Simulation summary

compound	space group	system	method	remark	result
amorphous SiO<sub>2</sub> surface with an OH density of 4.1 nm⁻²	-	reaction O-H* + Ru(tmm)(CO)3 → O-Ru(CO)3(tmm·H)* (Ru(tmm)(CO)3 = tricarbonyl(trimethylenemethane)ruthenium) at a full inhibitor layer of HCOOH (bound by HCOOH + OH* → CHO2* + H2O; 4.1 per nm²), less one molecule per cell,, at a gas pressure of 10 Pa, in a 1.45 nm² simulation cell	transition-state theory on optB88-vdW//r2SCAN+rVV10	not checked against measurements; one patch of a glass that a learned potential made; the product can fall back, so it assumes a further step that takes 1 s; the slab has a lower form; with estimated vibrations	log10 of the net turnover frequency in s⁻¹ at 150 °C, neglecting competing reactions -11.9; log10 of the net turnover frequency in s⁻¹ at 250 °C, neglecting competing reactions -12.4; log10 of the net turnover frequency in s⁻¹ at 350 °C, neglecting competing reactions -12.7
otherwise Cl-covered Si(001)-2×1	-	reaction Si3H8(g) → Si2H5* + SiH3* (dissociative adsorption) at the two atoms of one dimer (bare Si and bare Si), 2.36 nm² cell	transition-state theory on RPBE//r2SCAN+rVV10	r2SCAN+rVV10 missed its lab check on barriers	log10 of the barrier-crossing rate in s⁻¹ per vacant site from the gas phase at 400 °C and 1 Torr -8.9; log10 of the barrier-crossing rate in s⁻¹ per vacant site from the gas phase at 600 °C and 1 Torr -6.9; log10 of the barrier-crossing rate in s⁻¹ per vacant site from the gas phase at 800 °C and 1 Torr -5.6; log10 of the barrier-crossing rate in s⁻¹ per vacant site from the gas phase at 1000 °C and 1 Torr -4.6
gas-phase reaction AlCl(OiPr)2 → Al(OiPr)2 + Cl	-	-	a collision-limit estimate on ωB97M(2)//PBE0-D3(BJ)	not checked against measurements	log10 of an upper bound on the high-pressure rate constant in s⁻¹ at 200 °C -37.2; log10 of an upper bound on the high-pressure rate constant in s⁻¹ at 300 °C -27.7; log10 of an upper bound on the high-pressure rate constant in s⁻¹ at 400 °C -21.0
elementary step Mo(PF<sub>3</sub>)<sub>2</sub>* → Mo(PF<sub>3</sub>)* + PF<sub>3</sub>* over the Si termination of hexagonal MoSi<sub>2</sub>(10-11)	-	-	rev-vdW-DF2	this method puts whole depositions too far uphill	surface reaction energy ΔE, each adsorbate in its own cell 0.46 eV
anatase TiO2	I41/amd	Ge on Ti's site, charge 0	r2SCAN	-	average net Bader charge of 6 oxygen atoms at a distance of 1.9 Å from the defect centre -1.21 e; average net Bader charge of 2 titanium atoms at a distance of 3.0 Å from the defect centre 2.34 e; average net Bader charge of 2 titanium atoms at a distance of 3.1 Å from the defect centre 2.34 e; average net Bader charge of 4 titanium atoms at a distance of 3.7 Å from the defect centre 2.34 e; net atomic charge from Bader analysis for one O atom 3.9 Å from the center of the defect -1.17 e; average net Bader charge of 4 oxygen atoms at a distance of 4.2 Å from the defect centre -1.17 e
gaseous SnMe3(NSi2H6)	-	name: (disilylamido)trimethyltin	ωB97M-V without VV10//ωB97X-D3(BJ)	not checked against measurements	static isotropic electronic polarizability α<sub>iso</sub> 20.2 Å^3
O vacancy with added N near the amorphous Al<sub>2</sub>O<sub>3</sub>/amorphous InGaZnO<sub>4</sub> interface	-	0.7 Å from interface 2 on the amorphous InGaZnO<sub>4</sub> side	HSE06	one site in one model; a lower structure may be missing; not checked against measurements	passivation reaction energy at the midgap Fermi level of amorphous InGaZnO<sub>4</sub>, chemical potential set by N<sub>2</sub> molecules (negative if exothermic) 2.62 eV; DFT reaction energy of NH<sub>3</sub> passivation with 3/2 H<sub>2</sub> by-product, E<sub>F</sub> at mid-gap in amorphous InGaZnO<sub>4</sub> (negative values exothermic) 3.74 eV
gas-phase dissociation BMe2(O2CH) → BMe(O2CH) + CH3	-	-	CCSD(T)//ωB97X-D3(BJ)	not checked against measurements	D_0 3.44 eV
OH-terminated α-Al<sub>2</sub>O<sub>3</sub>(0001) with 15.3 bridging OH nm⁻²	-	band of the rock of CH3 bonded to Si (mixed with the antisymmetric Si-C stretch of CH3 bonded to Si; the lower in wavenumber of 2 such; one mode per cell) at the reacting site after the step O-H* + SiMe2(NMe2)2 → O-SiMe2(NMe2)* + HNMe2, 1.4 nm² supercell	r2SCAN+rVV10	not checked against measurements; the product may have lower forms	IR band intensity per simulation cell (electric field along the surface normal) 3.4 km/mol
amorphous InZnO_x (In/Zn = 1/1)	-	O atom (neighbours Zn at 1.92 Å (which has 4 O), In at 2.18 Å (6 O), In at 2.23 Å (5 O), In at 2.38 Å (3 O); 3.76 Å from the defect) at an O vacancy (charge 0; the missing O was bonded to 2 In and 1 Zn; nearest metals In at 1.7 Å, Zn at 2.0 Å, In at 2.2 Å, In at 3.1 Å and Zn at 3.8 Å)	r2SCAN	not checked against measurements; a learned potential made the glass; with the core hole its sign may differ	initial-state O 1s core-level binding energy shift relative to the O average in the defect-free film 0.29 eV; initial-state O 1s core-level shift (CLS) from the same atom's binding energy in the pristine structure -0.30 eV
Si dangling bond (backed by two Si and one O) with added H near the interface of La-doped HfO2/SiO2 on Si(001)	-	in the silicon, 0.5 Å away from interface 1 with SiO<sub>2</sub>, top (001) face	HISS	one site in one model; a lower structure may be missing; the same calculation in HSE06 missed its lab check	E<sub>b</sub>(H) at constant q = 0 (vs. free H atom, E<sub>b</sub> > 0 means bound) 3.71 eV; binding energy relative to an isolated H atom with the Fermi level at the Si valence band maximum (positive = bound) 3.38 eV; BE relative to gas-phase atomic H (E<sub>F</sub> = (E<sub>C</sub> + E<sub>V</sub>)/2 of Si, positive = favorable binding) 3.71 eV; hydrogen binding energy referenced to the free atom for a Fermi level at the silicon conduction band edge (positive when bound) 3.71 eV
pristine Pt(111)	-	MoO2Cl2 adsorbed on a full inhibitor layer of bis(dimethylamino)dimethylsilane (bound by SiMe2(NMe2)2 → SiC6H17N2* + ½ H2; 1.2 per nm²), less one molecule per cell,, 1.67 nm² surface unit cell	r2SCAN+rVV10	not checked against measurements	molecular adsorption energy (negative if bound) -1.61 eV
monoclinic HfO<sub>2</sub>	P2<sub>1</sub>/c, No. 14	Mo at an interstitial site, M<sub>tot</sub> = 2 μ_B at q = +2, M<sub>tot</sub> = 1 μ_B at q = +1, metastable state at q = +1	HISS	such barriers missed their lab check, and real ones can be far lower	ΔE<sub>b</sub> for electron capture, q = +2 (classical, from potential energy curves along the configuration coordinate) 0.51 eV; Marcus activation energy for electron capture by the defect in charge state +2 0.46 eV
short-circuited Ru(0001)/Pca2_1-Hf<sub>0.5</sub>Zr<sub>0.5</sub>O<sub>2</sub>(111)/Ru(0001) heterostructure	-	6 cation planes thick, ordered alloy, hcp Ru strained to fit the film, abrupt single-domain model, polarization counted from cubic fluorite, with La in place of all the outermost cations and 1/2 O removed for each outermost cation at its top interface, polarized toward the top interface, planes counted from the interface that the polarization points away from	r2SCAN+rVV10	not checked against measurements	mean QTAIM charge of the cations in cation plane 1 2.57 e; mean QTAIM charge of the cations in cation plane 2 2.67 e; mean QTAIM charge of the cations in cation plane 3 2.67 e; mean QTAIM charge of the cations in cation plane 4 2.67 e; mean QTAIM charge of the cations in cation plane 5 2.67 e; mean QTAIM charge of the cations in cation plane 6 1.94 e
4H-SiC(0001), with one H on each top Si atom	-	Si atom (in C3H9Si; bonded to 3 C, and to Si of the surface) of the adsorbed product of the step Si-H* + SiMe3(NMe2) → Si-SiMe3* + HNMe2, coverage 1.02 per nm²	r2SCAN+rVV10	the product may have lower forms	r(Si-C) 1.88 Å; silicon–silicon bond length to the surface 2.49 Å; perpendicular height above the outermost heavy atom of the adsorbate-free substrate 2.6 Å
antipolar orthorhombic (Pbca) ZrO2 with Ca on 3.12% of the cation sites and compensating vacancies on 1.56% of the O sites	-	clamped to the polar phase's (001) plane at 0% biaxial strain, in its own lowest orientation, one quasi-random Zr31CaO63 cell	PBEsol	not checked against measurements	film energy relative to the polar orthorhombic phase (Pca2_1) film -8.2 meV per formula unit